Co1 Cu1 Ru1(10-10) surface [#164], film thickness 6.7 Å; HSE12 (remark: doubtful: the run may have ended in a false, metastable or unconverged electronic or spin state); net moment: 1.02 μB/atom
Co1 Ni5(110) surface [#123], film thickness 5.2 Å; r²SCAN; net moment: 0.97 μB/atom